Calculated properties

PBEsol run on K4Be4AsP3 (Imm2) finished: hole mass (harmonic mean over directions) = 0.390 m_e, shear modulus (Hill average) = 35.58 GPa, Young's modulus (Hill average) = 85.10 GPa, Poisson's ratio (Hill average) = 0.196, longitudinal speed of sound in a polycrystal = 6.262 km/s
r2SCAN run on Mg₃ZnHg₂O₆ (Pm) (remark: doubtful) finished: hole mass (harmonic mean over directions) = 1.978 m_e
SOGGA11 run on RbLiGeF6 (P312) (remark: doubtful) finished: hole mass (harmonic mean over directions) = 9.131 m_e
r2SCAN+D3(BJ) run on SrCa₂F₆ (P3̄1m) (remark: doubtful) finished: hole mass (harmonic mean over directions) = 3.695 m_e
SCAN+rVV10 run on Li2TaNbSe6 (R3) (remark: doubtful: the cell isn't fully relaxed) finished: hole mass (harmonic mean over directions) = 0.658 m_e, energy of mixing from LiTaSe3 and LiNbSe3 in the R3c structure = -0.631 meV/atom
PBEsol run on Pb₂Zn₃S₂Se₃ (R3m) finished: hole mass (harmonic mean over directions) = 0.533 m_e
rVV10 run on Cu₂TeI₂Br₄ (P1̄) (remark: doubtful) finished: hole mass (harmonic mean over directions) = 0.707 m_e
SCAN+rVV10 run on Cs₂CdGeS₄ (I4̄) finished: hole mass (harmonic mean over directions) = 1.748 m_e
r2SCAN run on NaAsSe2 (R3m) finished: hole mass (harmonic mean over directions) = 0.683 m_e
r2SCAN run on Rb₂PbBrI₃ (Immm) finished: hole mass (harmonic mean over directions) = 0.302 m_e, highest zone-centre vibration of the computed cell = 103.8 cm⁻¹
LDA+U run on KNa₂VO₄ (I4̄2m) (remark: doubtful) finished: hole mass (harmonic mean over directions) = 3.202 m_e
LDA run on ordered RbMg₀.₅Zn₀.₅F₃ (Fm3̄m) (remark: doubtful) finished: hole mass (harmonic mean over directions) = 4.618 m_e